Simulation summary

- HF2⁻-mediated Si–O bond breaking with NH4⁺ participation in the SiO2 model compound Si(OH)F2-OSi(OH)3 in water, 3 additional explicit water molecules, 1 M preassociated etchant, associative pathway: r2SCAN-D4/SMD//B3LYP-D4 (remark: this method missed its lab check; the change with temperature is unreliable) log10 of the per-bond transition state theory rate in s⁻¹ at 80 °C with 1 M preformed etchant complex 7.8
- 4H-SiC (P63mc, #186), pair made of the fluorine interstitial and the silicon vacancy, 4H polytype, charge -1, spin 1, on the hexagonal site of Si, about Cs symmetry, nucleus: Si with 4 C at 1.81 to 1.91 Å, 1.81 Å from the atom with the most spin, mean of 2 alike: PBEsol on HSE06 geometries (remark: the isotropic part lacks core polarization) ²⁹Si isotropic hyperfine coupling constant 9.77 MHz, anisotropic ²⁹Si hyperfine constant b (A∥ = a + 2b) -0.27 MHz
- surface reaction CHC_ads → CH_ads + C_ads over W(110): rev-vdW-DF2 (remark: this method missed its lab check) forward activation barrier from the adsorbed reactant 1.34 eV
- monoclinic HfO2 (P21/c), Fe on Hf's site, charge +2, spin 3, about C1 symmetry, nucleus: O with 1 Fe at 2.04 Å and 3 Hf at 2.11 to 2.22 Å, 2.04 Å from the atom with the most spin: r2SCAN on HSE06 geometries (remark: a lower, rearranged state exists) CQ(¹⁷O) -1.83 MHz, spin density integrated over the atom's Voronoi cell 0.133 electrons